Computed values

PBEsol run on trigonal CaCu2S2 (calcium copper sulfide) [P-3m1], (11-20) surface plane, 15.4 Å film finished: electron affinity = 2.78 eV
r2SCAN+SOC run on monoclinic GeBiGaTe4 [C2/m], ultrathin sheet, 2 layers finished: electron affinity = 4.54 eV
HISS run on orthorhombic Lu2TlF7 (lutetium thallium fluoride) [Cmmm], (100) surface plane, 13.7 Å film finished: electron affinity = 2.05 eV
LDA run on trigonal ordered Cd0.25Zn0.75S0.5Te0.5 [P3m1], (11-20) surface plane, 4.1 Å film finished: electron affinity = 3.40 eV
HSE06 run on Mg2MnCl6, neutral Cl vacancy (next to 1 Mg and 2 Mn) in a sheet, 27-atom cell finished: electron affinity = 3.14 eV
HSE06 run on cubic carbon (C) [Fd-3m], (111) surface plane, 10.3 Å film, hydrogen-capped finished: electron affinity = 0.64 eV
PBEsol run on rhombohedral Cs2SnHgBr6 (cesium tin mercury bromide) [R-3], (10-10) surface plane, 9.2 Å film (remark: doubtful: the cells may differ in a second way, such as a distortion that only some of them made, so their differences needn't come from the stated change) finished: electron affinity = 3.98 eV
LDA run on HgZn4S3Se2 [Imm2], (100) surface, 3.9 Å film finished: electron affinity = 3.72 eV
vdW-DF3-opt2 run on trigonal PbAl2ZrO6 (lead aluminum zirconium oxide) [P-3m1], (10-10) surface plane, 9.0 Å film finished: electron affinity = 3.00 eV
vdW-DF2 run on tetragonal TlInF3 (thallium indium fluoride) [I4/mmm], (100) surface plane, 4.3 Å film finished: electron affinity = 3.26 eV
HSE06+D3 run on monoclinic TaOI2 [C2/m], ultrathin sheet, 2 layers finished: electron affinity = 3.82 eV
LDA run on monoclinic AgCuO2 (silver copper oxide) [P2_1/c], (010) surface plane, 6.5 Å film finished: electron affinity = 5.50 eV
LDA run on tetragonal InAl2P2As [I-4m2], (100) surface plane, 8.0 Å film finished: electron affinity = 4.38 eV
HSE12s run on cubic barium hexaboride (BaB6) [Pm-3m], (311) surface plane, 3.8 Å film finished: electron affinity = 3.25 eV
vdW-DF-C09 run on BaScAgS2Se [Cmcm], (110) surface, 11.5 Å film finished: electron affinity = 2.93 eV
HSE06 run on monoclinic La2CrO6 (lanthanum chromium oxide) [C2/c], (001) surface plane, 8.0 Å film finished: electron affinity = 2.37 eV
LDA run on trigonal manganese disulfide (MnS2) [P-3m1], ultrathin sheet, 1 layer finished: electron affinity = 5.74 eV
r²SCAN run on tetragonal Rb2CdSnTe4 (rubidium cadmium tin telluride) [I-42m], (100) surface plane, 13.1 Å film finished: electron affinity = 4.08 eV
rMS-RPBEl run on monoclinic K2CdSbH [P2_1/m], (100) surface plane, 14.1 Å film finished: electron affinity = 0.89 eV
PBEsol+D3 run on hexagonal bismuth selenobromide (BiSeBr) [P6_3mc], ultrathin sheet, 3 layers (remark: doubtful) finished: electron affinity = 5.57 eV
HSE03 run on monoclinic BiSb3Se4Te2 [Cm], ultrathin sheet, 2 layers (remark: doubtful) finished: electron affinity = 4.60 eV
PBEsol run on ScCuOS [P4/nmm], (100) surface, 7.2 Å film (remark: doubtful: the cells may differ in a second way, such as a distortion that only some of them made, so their differences needn't come from the stated change) finished: electron affinity = 2.53 eV
HSE12 run on cubic IrBiTe (iridium bismuth telluride) [P2_13], (001) surface plane, 6.5 Å film finished: electron affinity = 4.16 eV
N12 run on tetragonal La2Zr2O5Te2 [I4/mmm], (101) surface plane, 12.2 Å film finished: electron affinity = 2.25 eV